Computed values

| Formula | Case | Method | Remark | Result |
|---|---|---|---|---|
| indium zinc oxide (amorphous, 1 In per 2 Zn) | O atom (bonded to 1 In and 3 Zn; 3.89 Å from the defect) at interstitial H (charge +1; as a hydroxyl; nearest metals Zn at 2.3 Å, Zn at 2.4 Å, In at 2.5 Å, Zn at 2.5 Å and Zn at 2.6 Å) | HSE06 on r2SCAN geometries | such values missed their lab check; a learned potential made the glass | C_Q (e²qQ/h) of ¹⁷O -3.25 MHz |
| gallium zinc oxide (amorphous, 5 Ga per 1 Zn) | O atom (bonded to 3 Ga; 2.68 Å from the defect) at interstitial H (charge -1; as H on metal; nearest metals Zn at 1.7 Å, Ga at 1.7 Å, Zn at 2.8 Å, Ga at 3.1 Å and Ga at 3.1 Å) | LAK on r2SCAN geometries | such values missed their lab check; a learned potential made the glass; usually not the lowest form at this charge | C_Q (e²qQ/h) of ¹⁷O 4.49 MHz |
| indium gallium oxide (amorphous, 3 In per 1 Ga) | O atom (of a hydroxyl; neighbours Ga at 2.05 Å (which has 5 O), In at 2.20 Å (6 O), In at 2.47 Å (5 O); H at 1.000 Å; 1.0 Å from the defect) at interstitial H (charge +1; as a hydroxyl; nearest metals Ga at 2.4 Å, In at 2.6 Å, In at 2.7 Å, In at 2.9 Å and In at 3.1 Å) | LAK on r2SCAN geometries | such values missed their lab check; a learned potential made the glass | C_Q (e²qQ/h) of ¹⁷O -4.77 MHz; electric-field-gradient (EFG) asymmetry η 0.65 |
| gallium zinc oxide (amorphous, 1 Ga per 5 Zn) | O atom (bonded to 1 Ga and 2 Zn at 1.79 to 1.95 Å), pristine, quenched model 7 | r2SCAN | such values missed their lab check; a learned potential made the glass; the sign means little, as η is near 1 | C_Q (e²qQ/h) of ¹⁷O -3.75 MHz; electric-field-gradient (EFG) asymmetry η 0.90 |
| amorphous Ga-Zn oxide (Ga:Zn = 2:1) | O atom (bonded to 2 Ga and 1 Zn; 2.87 Å from the defect) at interstitial H (charge -1; as H on metal; nearest metals Ga at 1.5 Å, Ga at 3.3 Å, Zn at 3.3 Å, Ga at 3.3 Å and Ga at 3.4 Å) | HSE06 on r2SCAN geometries | such values missed their lab check; a learned potential made the glass; usually not the lowest form at this charge; includes a lasting rearrangement of the glass | C_Q (e²qQ/h) of ¹⁷O 5.50 MHz |
| amorphous In-Ga-Zn oxide (In:Ga:Zn = 3:2:1) | O atom (bonded to 3 In and 1 Ga at 1.96 to 2.24 Å), defect-free, quenched sample 7 | HSE06 on r2SCAN geometries | such values missed their lab check; a learned potential made the glass | C_Q (e²qQ/h) of ¹⁷O -1.25 MHz |
| amorphous In-Ga-Zn-O (In:Ga:Zn = 2:1:3) | O atom (bonded to 1 In and 3 Zn; 3.86 Å from the defect) at interstitial H (charge -1; as a hydroxyl; nearest metals Zn at 2.6 Å, Zn at 2.6 Å, In at 2.6 Å, In at 2.8 Å and In at 2.8 Å) | r2SCAN | such values missed their lab check; a learned potential made the glass; it may ionize in a larger cell; metals trap two of the electrons, and in HSE06 such forms are almost never as stable as charge +1; includes a lasting rearrangement of the glass | C_Q (e²qQ/h) of ¹⁷O 2.59 MHz; electric-field-gradient (EFG) asymmetry η 0.81 |
| indium gallium oxide (amorphous, 2 In per 1 Ga) | O atom (bonded to 3 In; 2.94 Å from the defect) at an O vacancy holding one H (charge +1; as H on metal; the missing O was bonded to 2 In and 1 Ga; nearest metals Ga at 1.9 Å, In at 2.1 Å, In at 2.4 Å, Ga at 3.0 Å and In at 3.1 Å) | HSE06 on r2SCAN geometries | such values missed their lab check; a learned potential made the glass | C_Q (e²qQ/h) of ¹⁷O 6.60 MHz |
| indium zinc oxide (amorphous, 1 In per 3 Zn) | O atom (bonded to 1 In and 3 Zn; 3.42 Å from the defect) at an O vacancy (charge +2; the missing O was bonded to 2 In and 1 Zn; nearest metals In at 2.4 Å, In at 2.4 Å, Zn at 2.7 Å, Zn at 3.0 Å and Zn at 3.4 Å) | HSE06 on r2SCAN geometries | such values missed their lab check; a learned potential made the glass | C_Q (e²qQ/h) of ¹⁷O 2.64 MHz |
| amorphous In-Ga-Zn-O (In:Ga:Zn = 4:1:1) | O atom (bonded to 3 In; 2.86 Å from the defect) at an O vacancy holding one H (charge +1; as H on metal; the missing O was bonded to 3 In; nearest metals In at 2.1 Å, In at 2.2 Å, In at 2.2 Å, In at 3.0 Å and In at 3.5 Å) | HSE06 on r2SCAN geometries | such values missed their lab check; a learned potential made the glass; the sign means little, as η is near 1 | C_Q (e²qQ/h) of ¹⁷O 3.91 MHz |
| amorphous In-Ga-Zn-O (In:Ga:Zn = 1:1:4) | O atom (bonded to 1 In, 1 Ga and 1 Zn; 3.22 Å from the defect) at an O vacancy (charge 0; the missing O was bonded to 1 In and 3 Zn; nearest metals Zn at 1.5 Å, Zn at 1.6 Å, Zn at 1.6 Å, In at 2.4 Å and Zn at 3.6 Å) | HSE06 on r2SCAN geometries | such values missed their lab check; a learned potential made the glass | C_Q (e²qQ/h) of ¹⁷O 3.70 MHz |
| gallium zinc oxide (amorphous, 1 Ga per 1 Zn) | O atom (bonded to 2 Ga and 1 Zn; 2.75 Å from the defect) at interstitial H (charge -1; as a hydroxyl; nearest metals Ga at 2.5 Å, Zn at 2.6 Å, Zn at 2.7 Å, Ga at 2.7 Å and Ga at 3.6 Å) | LAK on r2SCAN geometries | such values missed their lab check; a learned potential made the glass; metals trap two of the electrons; includes a lasting rearrangement of the glass | C_Q (e²qQ/h) of ¹⁷O 4.63 MHz |